DFT results

crystal, case, method, remark, result
non-crystalline InGaZnO4, "O atom (neighbours Ga at 1.86 Å (which has 3 O), In at 2.10 Å (6 O), In at 2.25 Å (6 O); 2.81 Å from the defect) at interstitial H (charge -1; as H on metal; nearest metals Ga at 1.6 Å, Zn at 2.9 Å, Ga at 3.2 Å, In at 3.2 Å and Ga at 3.3 Å)", HSE06 ΔSCF on r²SCAN geometries, "not checked against measurements; a learned potential made the glass; usually not the lowest form at this charge; without the cell's charged background, about 0.2 eV higher per unit of positive charge", O 1s XPS binding energy shift vs. the mean over O atoms in the defect-free film -0.64 eV
low quartz (SiO2), "Pt interstitial (Pt_i), charge 0, atom: O with 2 Si at 1.64 to 1.80 Å and 1 Pt at 2.01 Å, 2.0 Å from the defect", r²SCAN ΔSCF, such values missed their lab check, O 1s XPS chemical shift relative to the defect-free host -0.02 eV; initial-state term of ΔE_B(O 1s) (defective minus perfect crystal) 0.75 eV; ΔE_B(O 1s) due to final-state effects (vs. the pristine host) -0.77 eV